Computed values

At the level of a mean-field microkinetic model on r²SCAN+rVV10//rev-vdW-DF2 (worse than guessing on published processes), the thermal Pt ALD recipe on Pt(111) with Pt(CH<sub>3</sub>)<sub>2</sub>(cycloocta-1,5-diene) dosed first and H<sub>2</sub>O second (doses: 10 Pa for 2 s then 100 Pa for 10 s, with 5 s purges, cod: 1,5-cyclooctadiene) (remark: this model missed its lab check; the precursor already loosens a ligand as it lands; the model has no sink for the precursor's carbon, so any that stays limits growth; no growth of Pt, with solid C favoured; that may be false, as this functional puts deposition too far uphill) shows a net growth per cycle (GPC) of Pt at 100 °C of 0.00 atoms/nm², a net growth per cycle (GPC) of Pt at 200 °C of 0.00 atoms/nm² and a net growth per cycle (GPC) of Pt at 300 °C of 0.00 atoms/nm².